Simulation summary

r2SCAN meta-GGA run on cubic In₇Sb (Fm-3m, #225) finished: per-atom electron population of the occupied Sb(5p) states = 3.2, antimony 5p band centre (filled states only, Fermi level at zero) = -2.80 eV
r2SCAN meta-GGA run on Ti8C5 (R-3m) finished: per-atom electron population of the occupied Ti(3d) states = 2.8, titanium 3d band centre (filled states only, Fermi level at zero) = -2.45 eV, per-atom electron population of the occupied C(2p) states = 3.4, carbon 2p band centre (filled states only, Fermi level at zero) = -3.53 eV
r²SCAN+rVV10 run on TlAgTcCl6 (P-31c) finished: per-atom electron population of the occupied Tl(6s) states = 1.9, Tl 6s-band center vs. VBM (occupied states) = -3.40 eV, per-atom electron population of the occupied Tl(6p) states = 0.7, per-atom electron population of the occupied Ag(4d) states = 9.9, Ag 4d-band center vs. VBM (occupied states) = -1.61 eV, per-atom electron population of the occupied Tc(4d) states = 5.1
r2SCAN meta-GGA run on Sc8Au2C3N3 (P-3m1) finished: per-atom electron population of the occupied N(2p) states = 4.3, nitrogen 2p band centre (filled states only, Fermi level at zero) = -4.04 eV
r2SCAN meta-GGA run on Y3Co2Si3 (Cmcm) finished: per-atom electron population of the occupied Y(4d) states = 2.2, yttrium 4d band centre (filled states only, Fermi level at zero) = -2.39 eV, per-atom electron population of the occupied Co(3d) states = 7.9, cobalt 3d band centre (filled states only, Fermi level at zero) = -1.96 eV, per-atom electron population of the occupied Si(3p) states = 3.1, silicon 3p band centre (filled states only, Fermi level at zero) = -2.77 eV
r2SCAN meta-GGA run on Ce2Pt9Al16 (Immm) finished: per-atom electron population of the occupied Al(3p) states = 2.1, aluminum 3p band centre (filled states only, Fermi level at zero) = -4.13 eV
r2SCAN meta-GGA run on cubic Pt₃In₈Ga (Pm-3m, #221) finished: per-atom electron population of the occupied Pt(5d) states = 9.0, platinum 5d band centre (filled states only, Fermi level at zero) = -3.57 eV, per-atom electron population of the occupied In(5s) states = 1.1, indium 5s band centre (filled states only, Fermi level at zero) = -5.80 eV, per-atom electron population of the occupied In(5p) states = 1.9, indium 5p band centre (filled states only, Fermi level at zero) = -3.66 eV
r2SCAN meta-GGA run on Ti4Sb2N (I4/mmm) finished: per-atom electron population of the occupied N(2p) states = 4.2, nitrogen 2p band centre (filled states only, Fermi level at zero) = -5.56 eV
r2SCAN meta-GGA run on tetragonal SrCu₈P₄ (I4/m, #87) finished: per-atom electron population of the occupied Cu(3d) states = 9.7, copper 3d band centre (filled states only, Fermi level at zero) = -3.38 eV, per-atom electron population of the occupied P(3p) states = 4.4, phosphorus 3p band centre (filled states only, Fermi level at zero) = -4.10 eV
r2SCAN meta-GGA run on orthorhombic La₂HfSe₅ (Pnma, #62) finished: per-atom electron population of the occupied La(5d) states = 1.8, per-atom electron population of the occupied La(4f) states = 0.2, La 4f-band center vs. VBM (occupied states) = -1.80 eV, per-atom electron population of the occupied Hf(5d) states = 2.6, per-atom electron population of the occupied Se(4p) states = 4.6, Se 4p-band center vs. VBM (occupied states) = -2.60 eV
r²SCAN+rVV10 run on orthorhombic NaAg₂Br₂Cl (Cmc2₁, #36) finished: per-atom electron population of the occupied Ag(4d) states = 9.9, Ag 4d-band center vs. VBM (occupied states) = -1.99 eV, per-atom electron population of the occupied Br(4p) states = 5.6, Br 4p-band center vs. VBM (occupied states) = -2.41 eV, per-atom electron population of the occupied Cl(3p) states = 5.7, Cl 3p-band center vs. VBM (occupied states) = -2.85 eV
r2SCAN meta-GGA run on monoclinic Sc₆Ge₂SbTe₃ (C2/m, #12) finished: per-atom electron population of the occupied Sc(3d) states = 1.8, scandium 3d band centre (filled states only, Fermi level at zero) = -2.52 eV, per-atom electron population of the occupied Ge(4s) states = 1.5, germanium 4s band centre (filled states only, Fermi level at zero) = -8.49 eV, per-atom electron population of the occupied Ge(4p) states = 3.5, germanium 4p band centre (filled states only, Fermi level at zero) = -2.05 eV
r2SCAN meta-GGA run on orthorhombic Rh₂AgZn₃ (Cmmm, #65) finished: per-atom electron population of the occupied Rh(4d) states = 8.8, rhodium 4d band centre (filled states only, Fermi level at zero) = -2.24 eV, per-atom electron population of the occupied Ag(4d) states = 9.8, silver 4d band centre (filled states only, Fermi level at zero) = -5.60 eV, per-atom electron population of the occupied Zn(3d) states = 10, zinc 3d band centre (filled states only, Fermi level at zero) = -7.29 eV
r2SCAN meta-GGA run on tetragonal Sr₃Zr₂O₇ (I4/mmm, #139) finished: per-atom electron population of the occupied Zr(4d) states = 1.8, Zr 4d-band center vs. VBM (occupied states) = -2.92 eV, per-atom electron population of the occupied O(2p) states = 5.1, O 2p-band center vs. VBM (occupied states) = -1.68 eV
r2SCAN meta-GGA run on orthorhombic AgSc(SeO₃)₂ (Pnma, #62) finished: per-atom electron population of the occupied O(2p) states = 4.9, O 2p-band center vs. VBM (occupied states) = -2.89 eV
r2SCAN meta-GGA run on monoclinic Pd₅AuH₄ (C2/m, #12) finished: per-atom electron population of the occupied Pd(4d) states = 9.3, palladium 4d band centre (filled states only, Fermi level at zero) = -2.55 eV, per-atom electron population of the occupied Au(5d) states = 9.8, gold 5d band centre (filled states only, Fermi level at zero) = -3.74 eV, per-atom electron population of the occupied H(1s) states = 1.1, hydrogen 1s band centre (filled states only, Fermi level at zero) = -7.29 eV